Computed values

Task: estimate the PBE result for a (001)-oriented monoclinic Zr2GeSi3 surface (space group #12) (22.3-Å-thick slab).
Answer: workfunction 4.19 eV

Q: What does LDA give for a (100)-oriented tetragonal PdZnAl4 surface (space group #97) (6.2-Å-thick slab)?
A: The workfunction is 4.59 eV.